An O atom (neighbours Ga at 1.87 Å (which has 4 O), Zn at 1.99 Å (4 O), In at 2.04 Å (5 O)) in amorphous InGaZnO4 generated with a cooling rate of 3 K/ps (defect-free, quenched sample 2, 1 eV broadening, energy scale calibrated to ZnO's measured peak) was studied in r2SCAN with a full core hole (remark: not checked against measurements; a learned potential made the glass), where its peak cross-section of the O K-edge absorption (1st of 2 peaks) equals 1.01 Mb and its peak cross-section of the O K-edge absorption (2nd of 2 peaks) equals 0.41 Mb.